First-principles data

Task: estimate the HSE06 result for a Si vacancy close to the SiO2/strained Si0.75Ge0.25(110) interface (in-plane lattice constant of Si) (z = 8.5 Å into Si0.75Ge0.25, with z = 0 at interface 2, site surrounded by 1 Ge and 3 Si nearest neighbours) (remark: one site in one model; shallow levels aren't counted; a nearby site is lower; a lower state of another sort isn't counted).
Answer: stable charge state at the VBM of Si0.75Ge0.25 0.00 e and stable charge state at the CBM of Si0.75Ge0.25 -2 e